Computed values

PBE run on LaMnCuGe2 [#119] finished: theoretical band-gap energy = 0.0 eV